Calculations on a sheet of CrSCl with rVV10 (remark: doubtful) yield an ionization energy of 6.44 eV.
Calculations on a sheet of BSe (two layers, parallel, Se over B) with r2SCAN+D3(BJ) yield an ionization energy of 5.58 eV.
Calculations on a sheet of SnAt2 with LDA+SOC yield an ionization energy of 5.19 eV.
Calculations on a sheet of lead bismuth sulfide (Pb2Bi2S5) (two layers, parallel, S over Bi) with TASK yield an ionization energy of 6.35 eV.
With HSE06+D3(BJ), we obtain for a sheet of ordered In0.5Ga0.5Se (two layers, parallel, Se over Ga) (remark: doubtful) an ionization energy of 5.84 eV.
Calculations on a sheet of cadmium bromide (CdBr2) with rev-vdW-DF2 yield an ionization energy of 7.36 eV.
With r2SCAN+D3(BJ), we obtain for a sheet of tin mercury selenide (SnHgSe2) (two layers, turned 180°, Se over Sn) (remark: doubtful) an ionization energy of 4.23 eV.
With LDA, we obtain for a sheet of calcium indium sulfide (Ca2In2S5) (two layers, turned 180°, S over S) an ionization energy of 5.77 eV.
Calculations on a sheet of SnMgSi2O6 (two layers, parallel, Sn over Mg) with r2SCAN+D3(BJ) (remark: doubtful) yield an ionization energy of 2.59 eV.
With HSE06+D3, we obtain for a sheet of Po3Bi2 (two layers, parallel, Po over a deeper Po) an ionization energy of 4.90 eV.
With vdW-DF3-opt2, we obtain for a sheet of SiP an ionization energy of 6.22 eV.
Calculations on a sheet of gallium selenide (GaSe) with r2SCAN+D4 yield an ionization energy of 6.02 eV.
Calculations on a sheet of LuOBr (two layers, turned 180°, Br over O) with HSE06+D3 yield an ionization energy of 7.98 eV.
Calculations on a sheet of Te2Se (two layers, turned 180°, Te over Se) with HSE06+D3 (remark: doubtful) yield an ionization energy of 5.88 eV.
Calculations on a sheet of scandium selenide (Sc2Se3) with rev-vdW-DF2 yield an ionization energy of 6.40 eV.
With r2SCAN+D3(BJ), we obtain for a sheet of NbS2H (two layers, turned 180°, S over S) an ionization energy of 6.66 eV.